Q: What does r2SCAN+U give for a neutral O vacancy in NaMg5Cr4Si5O20(AsO4) (I-4c2)?
A: The vacancy-induced change in total magnetic moment is 0.00 Bohr magnetons.

Q: What does r2SCAN+rVV10 give for a neutral Th vacancy in Sr6BeTh6F30 (R-3)?
A: The vacancy-induced change in total magnetic moment is 0.00 Bohr magnetons.

Q: What does DFT-r2SCAN give for the point defect Vac_O[0] in LiZnVO₄ (#146)?
A: The vacancy-induced change in total magnetic moment is 0.00 Bohr magnetons.

Task: estimate the DFT-r2SCAN result for the point defect V_O[0] in ordered Ba₀.₇₅Sr₀.₂₅HfO₃ (#139).
Answer: vacancy-induced change in total magnetic moment 0.00 Bohr magnetons

Task: estimate the r2SCAN+rVV10 result for a neutral Zn vacancy in ZnGa2Ge2Te2S (P-3m1).
Answer: vacancy-induced change in total magnetic moment 0.00 Bohr magnetons

Task: estimate the DFT-r2SCAN result for the point defect V_O[0] in KAg₃O₄ (#223).
Answer: vacancy-induced change in total magnetic moment 0.00 Bohr magnetons

Q: What does r2SCAN+rVV10 give for a neutral S vacancy in MgMo3S4 (P1)?
A: The vacancy-induced change in total magnetic moment is 0.00 Bohr magnetons.

Task: estimate the DFT-r2SCAN result for the point defect V_Ga[0] in half-Heusler TaPtGa.
Answer: vacancy-induced change in total magnetic moment 0.00 Bohr magnetons

Q: What does DFT-r2SCAN give for the point defect V_Ga[0] in ordered In₀.₅Ga₀.₅N (#122) (remark: unsure)?
A: The vacancy-induced change in total magnetic moment is 0.00 Bohr magnetons.

Task: estimate the DFT-r2SCAN result for a neutral O vacancy in Ba2LaCu2TaO9 (P4/mmm).
Answer: vacancy-induced change in total magnetic moment 0.00 Bohr magnetons

Task: estimate the DFT-r2SCAN result for the point defect V_Pd[0] in PdSn₂ (#216).
Answer: vacancy-induced change in total magnetic moment 0.00 Bohr magnetons